DFT results

We ran PBEsol on Pt4I5Br3 (P1) and found that its B0 is 11 GPa.
When ordered In₀.₅Al₀.₅Sn (P4/mmm) is calculated with PET-OMAD-S (machine-learned potential) (remark: doubtful: it relaxed to a cell whose proportions differ from the given one's by over 8%), the B0 is 52 GPa.
We ran PET-OMat-S (machine-learned potential) on Zn4SSeTe2 (Cm) and found that its B0 is 49 GPa.
We ran PET-OMat-S (machine-learned potential) on HfIn₃Ti₆V₂ (Cmmm) and found that its B0 is 100 GPa.
We ran HSE06 on Ca₂InNPd (P4/mmm) and found that its B0 is 70 GPa.
When La2Cu2GeZn (P-6m2) is calculated with PET-OMat-S (machine-learned potential) (remark: doubtful: the cell is unstable against strain in DFT), the B0 is 66 GPa.
When HfLu₂MgO₆ (R3̄) is calculated with MACE-MPA-0 (machine-learned potential), the B0 is 112 GPa.
When Al₂ILiS₃ (Cm) is calculated with PET-MAD-S 1.6 (machine-learned potential), the B0 is 33 GPa.
We ran PBEsol on Sr2PdO4 (Cmmm) and found that its B0 is 95 GPa.
When BiGa₂In₂P₃ (Cmm2) is calculated with LDA, the B0 is 67 GPa.
When AsCaCu₂Si (I4mm) is calculated with HSE06, the B0 is 84 GPa.
We ran PBEsol on InSbSe₂ (R3̄m) and found that its B0 is 47 GPa.
We ran PBEsol on BeOsSi (I4mm) and found that its B0 is 258 GPa.
When EuIn₂Mg₆ (P4/mmm) is calculated with HSE06, the B0 is 37 GPa.
We ran LDA on CdN₂Ti (R3̄m) and found that its B0 is 223 GPa.
We ran PET-MAD-S 1.6 (machine-learned potential) on F₆ScY (Fm3̄m) and found that its B0 is 86 GPa.
We ran HSEsol on FeO₆Sr₂Y (Fm3̄m) (remark: not the ground state) and found that its B0 is 165 GPa.
When ordered AgBS₀.₅Se₁.₅ (C2) is calculated with PBEsol, the B0 is 85 GPa.
When Al₄CuNiTa₄ (Amm2) is calculated with PBEsol, the B0 is 172 GPa.
When ordered CaSi₀.₅Ge₀.₅O₃ (Fm3̄m) is calculated with rigid-ion Morse (force field), the B0 is 224 GPa.
When Co₃CuTa₂ (R3̄m) is calculated with PBEsol, the B0 is 258 GPa.
We ran PET-OMAD-S (machine-learned potential) on P₂ScY (R3̄m) and found that its B0 is 91 GPa.
When ordered LiScSe₁.₅Te₀.₅ (C2) is calculated with PBEsol, the B0 is 30 GPa.
We ran PBEsol on VTaC2 (P4mm) and found that its B0 is 322 GPa.
We ran PBEsol on Rh₂TaTi₅ (P4̄m2) and found that its B0 is 175 GPa.
When As₂Ba₂Cd₂O (I4/mmm) is calculated with PBEsol, the B0 is 47 GPa.
We ran r2SCAN on AgCuIn₂S₄ (I4̄2m) and found that its B0 is 67 GPa.
When As₂B₄PSb (Pmm2) is calculated with PET-OMat-S (machine-learned potential), the B0 is 123 GPa.
When F₆VZn (P312) is calculated with PBEsol, the B0 is 58 GPa.
We ran PBEsol on Ba2MgCdGa6 (C222) and found that its B0 is 50 GPa.
We ran PBEsol on Ir₂NbO₈V (Immm) and found that its B0 is 265 GPa.
We ran PBEsol on Au₈TaW (Cmmm) and found that its B0 is 195 GPa.